Calculated properties

HSE06 on r²SCAN geometries gives a Ga atom (bonded to 4 O; 3.89 Å from the defect) at an O vacancy (charge 0; the missing O was bonded to 1 In and 2 Ga; nearest metals Ga at 1.5 Å, In at 1.5 Å, Ga at 2.5 Å, Ga at 3.3 Å and In at 3.4 Å) in amorphous In-Ga-O with In:Ga = 1:2 (remark: such values missed their lab check; a learned potential made the glass) a quadrupole interaction constant C_Q of the ⁷¹Ga nucleus of -14.3 MHz.
DFT-r2SCAN gives a Ga atom (bonded to 4 O; 2.67 Å from the defect) at interstitial H (charge -1; as H on metal; nearest metals Ga at 1.6 Å, Ga at 1.7 Å, Ga at 2.7 Å, Ga at 3.1 Å and Ga at 3.1 Å) in amorphous In-Ga-O with In:Ga = 1:5 (remark: such values missed their lab check; a learned potential made the glass; usually not the lowest form at this charge) a quadrupole interaction constant C_Q of the ⁷¹Ga nucleus of 17.5 MHz and an EFG asymmetry parameter η of 0.53.